First-principles data

compound, symmetry, system, functional, formation energy [eV/atom], experiment
La4Te2Br3, P-3m1, -, optB86b-vdW, -1.61, -
Ca7Sn16TcO32, Cm, -, r2SCAN, -1.98, -
Sr16MnV7O32, C2/m, -, r2SCAN+U, -2.98, -
Ba27O26Se, Fm-3m, treated as non-magnetic, r2SCAN0, -2.71, -
Pr3Cu4Si4, Immm, -, r2SCAN, -0.57, -
ScNbO4, C2/m, -, HSE06, -3.22, -
RhI3, C2/m, -, r2SCAN+rVV10, -0.35, formation enthalpy -40 kcal/mol (298 K)
Sc5GeS5, C2/m, -, r2SCAN+rVV10, -2.00, -
ScTi9N9, P-1, -, PBEsol, -1.88, -
LaMg2Si2, P4/mmm, -, r2SCAN, -0.53, -
Ni3IrSi4, P21/m, -, r2SCAN, -0.55, -
ZrTiN, Pmmn, -, revTPSS, -1.29, -